First-principles data

Task: estimate the r²SCAN+rVV10 result for HgGa2O4 (space group Fd-3m, #227).
Answer: elastic shear modulus 49 GPa and tensile modulus 134 GPa